perovskite cell of 8 SrHfO3 units with 1 of its hafnium atoms replaced by carbon, zero-stress equilibrium, P1 structure, pseudocubic a ≤ b ≤ c | PBEsol on r2SCAN+rVV10 geometries (remark: not checked against measurements) | a-axis Born effective charge averaged over the C atoms: 1.93 e | site-averaged b-axis Born effective charge of carbon: 2.60 e | mean Z*_cc(C): 3.07 e | a-axis Born effective charge averaged over the O atoms: -2.47 e | site-averaged b-axis Born effective charge of oxygen: -2.50 e | mean Z*_cc(O): -2.53 e